Simulation summary

* loss of H⁺ from the monoanion C₃H₆NO₃⁻ to form the dianion C₃H₅NO₃²⁻ in water, ligand, in any protonation state: L-serinate: r2SCAN-D4/SMD//B3LYP-D4 with no outer waters and a literature proton hydration energy (remark: the same calculation in ωB97M-V/SMD missed its lab check; the method's mean absolute error on like measurements is 3.4 log units) pKa at 25 °C 24.7
* [WO(O₂)₂(H₂O)₂] = [WO(O₂)₂(OH)(H₂O)]⁻ + H⁺ in aqueous solution, ligand, in any protonation state: peroxide: ωB97M-V/C-PCM//B3LYP-D4 with no outer waters and a literature proton hydration energy (remark: the same calculation in ωB97M-V/SMD missed its lab check) pKa at 25 °C -7.1
* aqueous-phase conversion of [As(OH)₂(H₂O)]⁺ to [As(OH)₃] with release of H⁺: ωB97M-V/SMD//B3LYP-D4 with no outer waters and a literature proton hydration energy (remark: this method missed its lab check; the method's mean absolute error on like measurements is 4.1 log units) pKa at 25 °C -10.3, standard Gibbs energy of reaction at 25 °C -58.6 kJ/mol
* [Sb(C₂O₄)(OH)(H₂O)] = [Sb(C₂O₄)(OH)₂]⁻ + H⁺ in aqueous solution, ligand, in any protonation state: oxalate: PBE0-D3(BJ)/SMD//B3LYP-D4 with no outer waters and a literature proton hydration energy (remark: the same calculation in ωB97M-V/SMD missed its lab check; the method's mean absolute error on like measurements is 4.1 log units) pKa at 25 °C 3.4
* [Ge(C₆H₆O₇)(OH)₂(H₂O)] = [Ge(C₆H₅O₇)(OH)₂(H₂O)]⁻ + H⁺ in aqueous solution, ligand, in any protonation state: citrate: PBE0-D3(BJ)/SMD//B3LYP-D4 with no outer waters and a literature proton hydration energy (remark: the same calculation in ωB97M-V/SMD missed its lab check; the method's mean absolute error on like measurements is 4.1 log units) pKa at 25 °C -1.0
* aqueous ionization of [Cu(OH)(H₂O)₅]⁺ to [Cu(OH)₂(H₂O)₃] and H⁺ accompanied by H₂O loss: PBE0-D3(BJ)/SMD//B3LYP-D4 with 12 explicit outer waters (remark: the same calculation in ωB97M-V/SMD missed its lab check; the method's mean absolute error on like measurements is 2.2 log units) pKa at 25 °C 7.0
* H⁺ release by C₃H₅N₂⁺ in water to form its conjugate base C₃H₄N₂, ligand, in any protonation state: pyrazole: PBE0-D3(BJ)/SMD//B3LYP-D4 with no outer waters and a literature proton hydration energy (remark: the same calculation in ωB97M-V/SMD missed its lab check; the method's mean absolute error on like measurements is 3.8 log units) pKa at 25 °C 1.5
* acid dissociation [NbO(H₂PO₄)(OH)₂(H₂O)₂] ⇌ [NbO(HPO₄)(OH)₂(H₂O)]⁻ + H₂O + H⁺ in aqueous solution, ligand, in any protonation state: phosphate: r2SCAN-D4/SMD//B3LYP-D4 with 12 explicit outer waters (remark: the same calculation in ωB97M-V/SMD missed its lab check; the method's mean absolute error on like measurements is 2.6 log units) pKa at 25 °C 4.2